Computed values

GaPd₅Sc (space group P4/mmm) by r2SCAN -> worst-axis ρ0λ 16.1 ×10⁻¹⁶ Ω m²
Al₂CuSe₄ (space group P-42m) by r2SCAN -> worst-axis ρ0λ 63.9 ×10⁻¹⁶ Ω m²
BaIn2Ge2 (space group I4/mmm) by r2SCAN -> worst-axis ρ0λ 78.3 ×10⁻¹⁶ Ω m²
Ti2CoPd9 (space group P4/mmm) by r2SCAN -> worst-axis ρ0λ 38.7 ×10⁻¹⁶ Ω m²
NiMn₃Nb₂ (space group R-3m) by r2SCAN -> worst-axis ρ0λ 29.1 ×10⁻¹⁶ Ω m²
MgSc₂ (space group C2/m) by r2SCAN -> worst-axis ρ0λ 45.8 ×10⁻¹⁶ Ω m²
Sc₄AuN₃ (space group P6₃/mmc) by r2SCAN -> worst-axis ρ0λ 48.0 ×10⁻¹⁶ Ω m², spin polarization of the current 1 %
ordered ScGa₀.₅Al₁.₅ (space group Pmm2) by r2SCAN -> worst-axis ρ0λ 24.5 ×10⁻¹⁶ Ω m²
AuCu₂Pt (space group P4/mmm) by r2SCAN -> worst-axis ρ0λ 11.9 ×10⁻¹⁶ Ω m²
Ti₄SiN₂S (space group P-6m2) by r2SCAN -> worst-axis ρ0λ 32.9 ×10⁻¹⁶ Ω m²
Ti2Cr3Fe (space group R-3m) by r2SCAN -> worst-axis ρ0λ 16.0 ×10⁻¹⁶ Ω m², spin polarization of the current 11 %
Al₃Au₂NiHf₃ (space group P-62m) by r2SCAN -> worst-axis ρ0λ 45.9 ×10⁻¹⁶ Ω m²
Al₃NiTi₃Si₂ (space group P-62m) by r2SCAN -> worst-axis ρ0λ 19.4 ×10⁻¹⁶ Ω m², spin polarization of the current -41 %
Mg2Pt4CuSi3 (space group P-4m2) by r2SCAN -> worst-axis ρ0λ 31.3 ×10⁻¹⁶ Ω m²
Sc₂Ba₂Sb₂P (space group I4/mmm) by r2SCAN+rVV10 -> worst-axis ρ0λ 61.8 ×10⁻¹⁶ Ω m²
Ru₂LaGe₂ (space group I4/mmm) by r2SCAN -> worst-axis ρ0λ 26.9 ×10⁻¹⁶ Ω m²